Calculated properties

| formula | case | theory | remark | stable charge state across the band gap of monolayer WSe2 [e] |
|---|---|---|---|---|
| vacant N site near the interface between a monolayer of WSe2 and its h-BN overlayer | 1.9 Å into the h-BN from interface 1 | r2SCAN+rVV10 | one site in one model; shallow levels aren't counted; includes a wider rearrangement of the stack | 1 |